DFT results

tetragonal Mg6PdGa [I4/mmm] | r²SCAN | reflectance at 450 nm: 82 % | reflectance at 550 nm: 82 % | reflectance at 633 nm: 82 % | reflectance at 650 nm: 82 %